tetragonal YAsS [P4/nmm] | r2SCAN+rVV10 | density: 5.30 g cm⁻³ | energy relative to the most stable decomposition products: 17 meV atom⁻¹ | atomization energy per atom: 5.31 eV atom⁻¹ | DOS at the Fermi level: 0.07 per eV per atom
Li2NbH6 [P-62m] | r2SCAN | density: 2.82 g cm⁻³ | energy relative to the most stable decomposition products: 35 meV atom⁻¹ | atomization energy per atom: 2.91 eV atom⁻¹ | DOS at the Fermi level: 0.17 per eV per atom
orthorhombic Ca2Pb2CuFeO6 [Pnc2] | r2SCAN+U | density: 6.74 g cm⁻³ | energy relative to the most stable decomposition products: 56 meV atom⁻¹
rhombohedral Ba4N2HBr [R-3m] | r2SCAN | density: 5.13 g cm⁻³ | energy relative to the most stable decomposition products: 9 meV atom⁻¹ | atomization energy per atom: 3.73 eV atom⁻¹
hexagonal BaZnGe [P63/mmc] | r2SCAN | density: 5.52 g cm⁻³ | energy relative to the most stable decomposition products: -52 meV atom⁻¹ | atomization energy per atom: 3.06 eV atom⁻¹ | DOS at the Fermi level: 0.17 per eV per atom
triclinic Bi3V16O32 [P1] | r2SCAN+U | density: 5.57 g cm⁻³ | energy relative to the most stable decomposition products: 13 meV atom⁻¹
cubic MgRhSb [F-43m] | r2SCAN | density: 6.93 g cm⁻³ | energy relative to the most stable decomposition products: 31 meV atom⁻¹ | atomization energy per atom: 3.81 eV atom⁻¹ | DOS at the Fermi level: 0.56 per eV per atom
monoclinic HfNi2B2 [C2/c] | r2SCAN | density: 10.14 g cm⁻³ | energy relative to the most stable decomposition products: 128 meV atom⁻¹ | atomization energy per atom: 6.19 eV atom⁻¹ | DOS at the Fermi level: 0.58 per eV per atom
cubic Sc6Rh7Al16 [Fm-3m] | r2SCAN | density: 5.07 g cm⁻³ | energy relative to the most stable decomposition products: 4 meV atom⁻¹ | atomization energy per atom: 5.02 eV atom⁻¹ | DOS at the Fermi level: 0.47 per eV per atom
hexagonal FeGe [P6/mmm] | r2SCAN | density: 7.27 g cm⁻³ | energy relative to the most stable decomposition products: 58 meV atom⁻¹ | atomization energy per atom: 4.26 eV atom⁻¹ | DOS at the Fermi level: 0.64 per eV per atom
trigonal CaMg2Bi2 [P-3m1] | r2SCAN | density: 5.60 g cm⁻³ | atomization energy per atom: 2.72 eV atom⁻¹ [lab value: density = 5.8 g/cm³ (Al2CaSi2 type, direct density measurement)]
triclinic CaMg7Si8O24 [P1] | r2SCAN | density: 3.19 g cm⁻³ | energy relative to the most stable decomposition products: 11 meV atom⁻¹ | atomization energy per atom: 6.08 eV atom⁻¹
chalcopyrite CdSnP2 | r2SCAN+rVV10 | density: 4.82 g cm⁻³ | energy relative to the most stable decomposition products: -31 meV atom⁻¹ | atomization energy per atom: 3.14 eV atom⁻¹ [lab value: density = 4.86 g/cm³ (chalcopyrite, from lattice constants)]
trigonal PbZn2F6 [P-31m] | r2SCAN | density: 5.79 g cm⁻³ | energy relative to the most stable decomposition products: 10 meV atom⁻¹ | atomization energy per atom: 3.80 eV atom⁻¹
monoclinic Sc2Cr2O7 [C2/m] | r2SCAN+U | density: 3.69 g cm⁻³ | energy relative to the most stable decomposition products: 71 meV atom⁻¹
tetragonal Li2MgHfO4 [I-4m2] | r2SCAN | density: 5.95 g cm⁻³ | energy relative to the most stable decomposition products: 13 meV atom⁻¹ | atomization energy per atom: 5.81 eV atom⁻¹